r2SCAN+rVV10 predicts that hydroxylated monoclinic ZrO2(001), with 7.5 bridging OH per nm², after replacing 1.9 OH per nm² by F (1.07 nm² cell) has a mean Bader charge (added F bonded to 2 Zr) of -0.77 e and a mean F-Zr bond length (added F bonded to 2 Zr) of 2.149 Å.

r2SCAN+rVV10 gives a slab of AlN(0001) passivated with NH2 on ¾ of its uppermost Al atoms and NH3 on the remaining ¼, at an added HCl coverage of 8.0 per nm² (1.00 nm² slab cell) (remark: the polar slab has an unscreened field) a mean Bader charge (added Cl held by hydrogen bonds alone) of -0.79 e.